DFT results

Formula & Theory & Remark & Allen-Feldman thermal conductivity at 300 K [W/(m K)] & Thermal diffusivity at 300 K [mm²/s] \\
\hline
amorphous Ge40As22Se38 & r2SCAN+rVV10 & a learned potential made the glass; this method failed its lab check; its conductivities tend to be low & 0.201 & 0.133 \\
a-SnO2-Ga2O3-ZnO (16.9 mol% ZnO and 12.4 mol% Ga2O3, balance SnO2) & r2SCAN+rVV10 & a learned potential made the glass; this method failed its lab check; its conductivities tend to be low & 0.831 & 0.328 \\
amorphous Si67La28Al5 oxynitride with 19% N & r2SCAN+rVV10 & a learned potential made the glass; this method failed its lab check; its conductivities tend to be low & 0.693 & 0.362 \\
a-ZrO2-Bi2O3 (32.5 mol% Bi2O3, balance ZrO2) & r2SCAN+rVV10 & a learned potential made the glass; this method failed its lab check; its conductivities tend to be low & 0.654 & 0.303 \\
a-Sn0.69Zn0.31O1.69 & r2SCAN+rVV10 & a learned potential made the glass; this method failed its lab check; its conductivities tend to be low & 0.803 & 0.321 \\
a-Sb0.5S0.5 & r2SCAN+rVV10 & a learned potential made the glass; this method failed its lab check; its conductivities tend to be low & 0.185 & 0.136 \\
a-ZnO-SiO2-WO3 (21 mol% SiO2 and 20 mol% WO3, balance ZnO) & r2SCAN+rVV10 & a learned potential made the glass; this method failed its lab check; its conductivities tend to be low & 0.587 & 0.255 \\
a-Si0.05B0.15C0.8 (ρ = 2.995 g/cm³) & r2SCAN+rVV10 & a learned potential made the glass; this method failed its lab check; its conductivities tend to be low & 1.87 & 0.848 \\